r²SCAN+rVV10 run on freestanding ZnO thin film with (10-10) orientation and 6 cation layers derived from the wurtzite structure (P63mc), (2×1) cell, 1 NH3(ads)/34 Å² on each side (remark: not checked against measurements; sensitive to the arrangement of H) finished: average bond length d of NH3 with 1 cation neighbor on the higher-vacuum-level side = 2.06 Å, mean QTAIM charge of NH3 bonded to 1 cation at the surface with the higher vacuum energy level = 0.09 e, mean bond length of oxygen with 3 cation neighbours on the face of higher vacuum level E_vac = 1.92 Å, average partial charge (Bader) of O with cation coordination number 3 at the higher-vacuum-level termination = -1.25 e, mean bond length of oxygen with 4 cation neighbours on the face of higher vacuum level E_vac = 1.97 Å, average partial charge (Bader) of O with cation coordination number 4 at the higher-vacuum-level termination = -1.26 e
optB88-vdW//rev-vdW-DF2 run on SiIN(C(CH3)(NCH3))(CH3)* → Me-amd* + SiI* on the Ni/Si-terminated NiSi(111) surface, Me-amd: N,N'-dimethylacetamidinate (remark: the same calculation in rev-vdW-DF2 missed its lab check; the surface itself rearranges; a lower path, on which other bonds change too, may exist) finished: E_a from the adsorbed reactant = 0.48 eV
r²SCAN+rVV10 run on polar orthorhombic (Pca21) Hf0.5Zr0.5O2 with Yb on 6.25% of the cation sites and compensating vacancies on 1.56% of the O sites, stress-free, one quasi-random Hf15Zr15Yb2O63 cell, single domain, axis 1 the long one and 3 along the polarization as counted from fluorite (remark: not checked against measurements) finished: piezoelectric charge coefficient (d33) = -2.2 pm/V, piezoelectric charge coefficient (d31) = -1.6 pm/V, piezoelectric charge coefficient (d32) = -2.6 pm/V, piezoelectric charge coefficient (d15) = -2.1 pm/V, piezoelectric charge coefficient (d24) = 7.5 pm/V, substrate-clamped piezoelectric response d33,f along c = -3.59 pm/V
r²SCAN with HSE06 band edges run on corundum-type Ga2O3, F_i, chemical potentials referenced to the elemental phases (remark: a lower state may be missing; not checked against measurements) finished: formation energy (E_F = E_g/2) = 1.44 eV, ground-state defect charge for E_F − E_V = E_g/2 = 1 e
r²SCAN run on wurtzite GaN (space group P63mc), W on Ga's site, net spin 0 μB at charge +3 and 1 μB at charge +2 (remark: from an extrapolated curve; such barriers missed their lab check, and real ones can be far lower) finished: ΔE_b for electron capture, q = +3 (classical, from potential energy curves along the configuration coordinate) = 0.28 eV
r²SCAN run on B4C (space group Cm), Sn_C, Wyckoff 2a site, 6-fold coordinated by B, mean neighbour distance 1.74 Å (remark: this charge state isn't settled) finished: nearest-neighbour distance d_NN of Sn (neighbour: B), charge +1 = 1.91 Å, tin displacement from the lattice site in the +1 charge state = 0.36 Å
ωB97M-V/SMD//B3LYP-D4 run on rupture of the Si–N linkage of SiF3–NH2 (a molecular model of silicon nitride) by HF and H3O⁺ acting together in water, explicit solvation by 3 extra waters, 1 molar etchant in preassociated form, associative channel (remark: this method missed its lab check; ωB97M-V's Si-N barriers are far below those from measured etch rates) finished: ΔE‡_elec(gas) contribution to ΔG‡ (25 °C) = 70.0 kJ/mol, continuum solvation contribution to the Gibbs energy of activation at 25 °C = 9.8 kJ/mol, ZPE part of the Gibbs barrier (25 °C) = -6.2 kJ/mol, thermal correction to ΔH‡ at 25 °C (ZPE not included) = 0.1 kJ/mol, ΔG‡ − ΔH‡ at 25 °C (entropic term, −TΔS‡) = -0.7 kJ/mol
DLPNO-CCSD(T)/CBS//B3LYP-D4 plus ωB97M-V/SMD solvation run on aqueous-phase reaction between H2O2 and GeH2(OH)(SnH3) forming H2O and GeH2(OH)(OSnH3), non-ionized species at 1 mol·L⁻¹ in pure water, solvent not modeled explicitly (remark: checked against only a few measurements) finished: Δ_rG(25 °C) = -371.2 kJ/mol
a mean-field microkinetic model on rev-vdW-DF2 (worse than guessing on published processes) run on thermal ALD growth of Mo on the Mo(321) surface by alternating pulses of (η5-C5H5)Mo(CO)2(NO) and O3, doses: 10 Pa for 2 s then 100 Pa for 10 s, with 5 s purges (remark: this model missed its lab check; every site acts as a step edge in the model; the model has no sink for the precursor's carbon, so any that stays limits growth; no sign that the precursor is stable; saturation is unsure, as dense layers rebuild the surface; rests on which adsorbates are assumed to crowd each other; the precursor may go on decomposing, so the real window may end far lower; the film may be impure; by-products leave only because the model's crowding weakens their binding) finished: top of the ALD temperature window over a 50 to 400 °C sweep = 400 °C
HSE06 on r²SCAN geometries run on amorphous InGaZnO4 of low density (5.53 g/cm³), Zn atom (bonded to 4 O; 2.50 Å from the defect) at interstitial H (charge +1; as a hydroxyl; nearest metals Zn at 2.5 Å, Ga at 2.5 Å, Zn at 2.5 Å, Ga at 2.7 Å and Zn at 3.0 Å) (remark: such values missed their lab check; a learned potential made the glass; the sign means little, as η is near 1) finished: C_Q(⁶⁷Zn) = 26.8 MHz
PBEsol run on adsorbed iron cluster of 2 atoms on clean monoclinic HfO2(-111), lowest total energy among the structures sampled, no cluster-surface reaction (remark: the same calculation in r2SCAN+rVV10 missed its lab check; rests on an intact structure that is metastable against reacting with the surface) finished: per-atom dissociation energy of the supported cluster into isolated adatoms = 0.91 eV, detachment energy of one atom to an isolated adatom = 1.82 eV
ωB97M-V//ωB97X-D3(BJ) run on unimolecular decomposition of NiCl2(PH3)(g) to NiCl(PH3)(g) and Cl(g) (remark: not checked against measurements; the double hybrid and the other functionals disagree) finished: bond dissociation energy D_0 = 2.84 eV